Calculated properties

- Nb2Hf2C3 [I4/mmm]: SevenNet-0 (machine-learned potential) volume 13.5 Å³/atom